| compound | space group | system | functional | remark | result |
|---|---|---|---|---|---|
| diamond cubic silicon | - | Se_Si-N_Si associate, global-minimum configuration found for each charge state | DFT (r2SCAN) | - | ε(1+/0) − E_v 0.72 eV; shift per unit pressure of the (+1/0) defect level measured from the valence band edge, E_T − E_V -10 meV/GPa; pressure derivative of the (+1/0) level depth below the conduction-band minimum -8 meV/GPa |
| magnesium oxide | Fm-3m | Ga_Mg-B_Mg associate, global-minimum configuration found for each charge state | DD-r2SCAN | not checked against measurements | ε(2+/0) − E_v 6.45 eV; shift per unit pressure of the (+2/0) defect level measured from the valence band edge, E_T − E_V 36 meV/GPa; pressure derivative of the (+2/0) level depth below the conduction-band minimum 29 meV/GPa |
| 3C-SiC | F-43m | Rh on Si's site, net spin 0 μB at charge +1 and 1 μB at charge 0 | DFT (r2SCAN) | this method missed its lab check | ε(1+/0) − E_v 1.37 eV; donor ionization energy (1+/0) 0.35 eV |
| sapphire (alumina) | - | H_i-Hf_Al associate, total spin moment of 1 μB in the +1 charge state and 0 μB in the 0 charge state | DFT (r2SCAN) | one charge is never the lowest (negative U); this method missed its lab check | ε(1+/0) − E_v 2.41 eV; donor ionization energy (1+/0) 4.74 eV |
| rutile TiO2 | P42/mnm | Zn on Ti's site, net spin 0 μB at charge 0 and 1 μB at charge -1, in a metastable form at charge -1 | DD-r2SCAN | one charge is never the lowest (negative U); depends on the cell's size | acceptor ionization energy (0/1−) 3.09 eV; E_c − ε(0/1−) 0.39 eV |